{"compound": "nantokite (CuCl)", "method": "DFT-r2SCAN", "dominant Raman mode frequency [cm⁻¹]": 156, "percent of the area under the Raman spectrum due to the strongest band": 100, "absolute Raman efficiency of the dominant peak [×10⁻⁹ per cm per sr]": 830, "total Raman scattering efficiency S [×10⁻⁹ per cm per sr]": 830, "isotropic average of the electronic dielectric tensor": 4.50, "lab value": "electronic permittivity = 3.57 (zincblende)"}